Computed values

crystal	symmetry	case	theory	remark	result
TaNbCN	P3m1	2 + 2 superlattice	MACE-MPA-0 (machine-learned potential)	-	atomic volume 11 Å³/atom
AlScBi<sub>2</sub>O<sub>6</sub>	R3, No. 146	SL with (m, n) = (1, 1)	LAK	-	effective mass of electrons 0.55 m0
Mg<sub>3</sub>CdSe<sub>2</sub>S<sub>2</sub>	Cm, No. 8	SL with (m, n) = (1, 1)	r2SCAN meta-GGA	-	Se–neighbour distance averaged over the 4 closest atoms 2.566 Å; S–neighbour distance averaged over the 4 closest atoms 2.502 Å
VTe<sub>2</sub>	-	2D sheet, parallel-stacked bilayer, Te on top of V	DFT-LDA	doubtful	workfunction 4.9 eV